tetragonal LuAu4 intermetallic in I4/m, no. 87 was studied in r2SCAN meta-GGA, where its formation energy from the elements equals -0.6 eV atom⁻¹.
Au7CdInGa2 in C2 was studied in HSE06 hybrid DFT, where its formation energy from the elements equals -0.1 eV atom⁻¹.
tetragonal Mg2Y3Ag intermetallic in P4/mmm, no. 123 was studied in BEEF-vdW (remark: doubtful: it includes the strain energy of another functional's geometry), where its formation energy from the elements equals -0.2 eV atom⁻¹.
Within HSE06 hybrid DFT, rhombohedral AgInSeTe in R3m, no. 160 (remark: doubtful: it includes the strain energy of another functional's geometry) is found to have a formation energy from the elements of -0.4 eV atom⁻¹.
tetragonal LaIrGa3 intermetallic in I4mm, no. 107 was studied in r2SCAN meta-GGA, where its formation energy from the elements equals -0.8 eV atom⁻¹.
Within TM, rhombohedral Au4Zn intermetallic in R-3m, no. 166 (remark: doubtful: it includes the strain energy of another functional's geometry) is found to have a formation energy from the elements of -0.1 eV atom⁻¹.
Within TM, monoclinic YAl3O6 (yttrium aluminum oxide) in C2/c, no. 15 (remark: doubtful: it includes the strain energy of another functional's geometry) is found to have a formation energy from the elements of -3.3 eV atom⁻¹.
Within r2SCAN+SOC, trigonal Ti2NbRu6Al3 intermetallic in P-3m1, no. 164 is found to have a formation energy from the elements of -0.8 eV atom⁻¹.
tetragonal ordered Ag2Te0.5Se2.5 in I4/m, no. 87 was studied in HSE06 hybrid DFT (remark: doubtful: it includes the strain energy of another functional's geometry), where its formation energy from the elements equals 0.0 eV atom⁻¹.
monoclinic ordered In0.5Al0.5Se0.25S0.75 in Cm, no. 8 was studied in r2SCAN meta-GGA, where its formation energy from the elements equals -0.9 eV atom⁻¹.
Within DFT-LDA, Ag2HgGeS4 in I-4 (remark: doubtful: it includes the strain energy of another functional's geometry) is found to have a formation energy from the elements of -0.3 eV atom⁻¹.
orthorhombic Mg4La2PtPd intermetallic in Amm2, no. 38 was studied in SevenNet-0 (machine-learned potential), where its formation energy from the elements equals -0.6 eV atom⁻¹.
Within DFT-LDA, tetragonal ordered AlP0.5Sb0.5 in I-42d, no. 122 (remark: doubtful: it includes the strain energy of another functional's geometry) is found to have a formation energy from the elements of -0.4 eV atom⁻¹.
Within DFT (PBEsol), BaMgRu2O8 in I-4 is found to have a formation energy from the elements of -1.4 eV atom⁻¹.
Within r2SCAN-L, orthorhombic CoNiB (cobalt nickel boride) in Fdd2, no. 43 (remark: doubtful: it includes the strain energy of another functional's geometry) is found to have a formation energy from the elements of -0.2 eV atom⁻¹.
orthorhombic Zr3Ti4As4 (zirconium titanium arsenide) in Immm, no. 71 was studied in DFT-LDA (remark: doubtful: it includes the strain energy of another functional's geometry), where its formation energy from the elements equals -1.0 eV atom⁻¹.